Calculated properties

| formula | case | functional | remark | thermochemical threshold at 0 K [eV] |
|---|---|---|---|---|
| the gas-phase ion-pair formation e⁻ + N2O → N2⁺ + O⁻ + e⁻ | parent molecule: nitrous oxide | r2SCAN-D4//ωB97X-D3(BJ) | not checked against measurements | 16.29 |
| the gas-phase dissociative ionization e⁻ + TiCp(OH) → TiCp⁺ + OH + 2 e⁻ | - | B2GP-PLYP-D3(BJ)//ωB97X-D3(BJ) | not checked against measurements | 11.05 |
| the gas-phase dissociative electron attachment e⁻ + Bi(SiH3) → Bi + SiH3⁻ | - | r2SCAN-D4//ωB97X-D3(BJ) | not checked against measurements | 0.67 |
| gas-phase DEA reaction SnCl(OH)₃ + e⁻ → Sn(OH)₃⁻ + Cl | - | r2SCAN-D4//ωB97X-D3(BJ) | not checked against measurements | 0.80 |
| dissociative electron ionisation of an isolated B(SiH₃)Cl₂ molecule into BCl₂⁺, neutral SiH₃ and 2 outgoing electrons | - | ωB97M-V//ωB97X-D3(BJ) | not checked against measurements | 10.95 |
| gas-phase DEA reaction NiHI + e⁻ → NiH⁻ + I | - | B2GP-PLYP-D3(BJ)//ωB97X-D3(BJ) | not checked against measurements; a ground state's spin is unsure | 2.20 |
| gas-phase dissociative electron attachment e⁻ + GaMe2(SMe) → GaMe2 + SMe⁻ | - | ωB97M-V//ωB97X-D3(BJ) | not checked against measurements | 1.76 |
| the gas-phase ion-pair formation e⁻ + EtCOMe → CH3CH2C(O)CH2⁺ (rearranged) + H⁻ + e⁻ | parent molecule: 2-butanone | B2GP-PLYP-D3(BJ)//ωB97X-D3(BJ) | not checked against measurements | 10.08 |